First-principles data

## cubic vanadium gallium silicide (V6GaSi) (Pm-3), (001) in-plane biaxial strain of -1.5%
DFT-PBEsol results
average volume per atom: 12.7 Å3/atom

## trigonal ordered Ta0.25Nb0.75N (P3m1)
PET-OMAD-S (machine-learned potential) results
E_form: -1.15 eV atom⁻¹

## rhombohedral Li2TaSbO6 (R3), shear strain of +3% between the [0001] and [11-20] directions
DFT-PBEsol results
elastic strain energy: 3.659 meV/atom
shear stress component: 3.722 GPa

## MoAs (P63/mmc)
DFT-r2SCAN results
N(E) within ~0.2 eV of E_F: 0.461 states/eV per atom

## rhombohedral Hf2Zr3CN4 (R-3m), (0001) in-plane biaxial strain of +0.5%
DFT-r2SCAN results
average volume per atom: 12.1 Å3/atom

## rhombohedral MgZnSSe (R3m)
DFT-PBEsol results
elastic modulus C33: 143.9 GPa
elastic modulus C44: 29.62 GPa

## cubic Na6AsPO8 (P23)
DFT-r2SCAN results
remark: doubtful
m_h* (harmonic average over directions): 5.001 m₀

## tetragonal hafnium titanium nitride (HfTi2N3) (I4/mmm)
DFT-PBE results
calculated electronic band gap: 0.00 eV

## fcc Pt
DFT-PBEsol results
N(E) within ~0.2 eV of E_F: 1.790 states/eV per atom
average Fermi velocity: 4.367 10⁵ m/s
shear modulus (VRH average): 66.02 GPa
Hill-averaged Young's modulus: 184.1 GPa
elastic modulus C11: 358.3 GPa
elastic modulus C12: 255.6 GPa
experimental value: shear modulus 61 GPa (polycrystal, 291 K, pure, cast), Young's modulus 173 GPa (fcc), C11 346.7 GPa (single crystal, 300 K), C12 251 GPa (cubic, single crystal, 298 K)

## Ti3CN2 (C2/m), C2/m order
DFT-PBE results
remark: doubtful: it includes the strain energy of another functional's geometry
ΔE relative to the C2/c configuration: 1.464 meV/atom

## YNi2Si2 (I4/mmm), at 6 GPa
DFT-PBE results
N(E) within ~0.2 eV of E_F: 0.593 states/eV per atom

## trigonal Al3PAs2 (P3m1)
DFT-PBEsol results
m_e*: 0.32 m₀

## hexagonal RbAlSiO4 (P63)
DFT-PBE results
remark: doubtful
m_h* (harmonic average over directions): 1.866 m₀

## tetragonal strontium calcium ruthenium oxide (SrCaRu2O6) (I-42m), +2% [100] uniaxial strain
DFT (LDA) results
N(E) within ~0.2 eV of E_F: 0.802 states/eV per atom
elastic strain energy: 1.598 meV/atom
uniaxial stress (tension positive): 2.695 GPa

## Al2B4N5As (P3m1), on the lattice of Al2B4N5P
optB88-vdW results
calculated electronic band gap: 0.00 eV

## tetragonal titanium vanadium oxide (TiVO4) (P-421m), (100) in-plane biaxial strain of -3%
DFT-PBEsol results
magnetization M: 0.17 μ_B/atom

## In4Sb3As (P3m1)
SevenNet-l3i5 (machine-learned potential) results
E_form: -0.14 eV atom⁻¹

## platinum telluride (PtTe2), 2D slab, under an in-plane biaxial strain of +4%
DFT-PBEsol results
lowest optical-branch frequency at the BZ center (negative for an imaginary mode): 126.0 cm⁻¹

## trigonal ordered Hf0.2Ti0.8Se2 (P-3m1), (0001) in-plane biaxial strain of -1.2%
DFT (LDA) results
N(E) within ~0.4 eV of E_F: 0.316 states/eV per atom

## orthorhombic NbSi3C2Ge2 (Amm2), P = 5 GPa
DFT-PBEsol results
a: 3.628 Å
b lattice parameter: 6.035 Å
unit cell dimension c: 10.97 Å
calculated density: 4.788 g cm⁻³
average nearest-neighbour interatomic distance: 2.012 Å
shortest bond length from Ge to its first coordination sphere: 2.362 Å

## monoclinic ordered InSe0.5S0.5 (P21/m)
GW (G0W0@PBE) results
calculated E_g (direct): 1.734 eV

## SnReS2Se2, 2D slab
optB86b-vdW results
work function Φ: 5.44 eV

## monoclinic ordered Ge0.5Si1.5C3 (Cm)
AM05 results
remark: doubtful: it includes the strain energy of another functional's geometry
E_form: 0.51 eV atom⁻¹

## TlInGeCl3I3 (R3m)
rev-vdW-DF2 results
a: 7.598 Å
unit cell dimension c: 17.47 Å
calculated density: 5.012 g cm⁻³
average nearest-neighbour interatomic distance: 2.718 Å
shortest bond length from Ge to its first coordination sphere: 2.333 Å
maximum first-shell bond length around germanium: 2.333 Å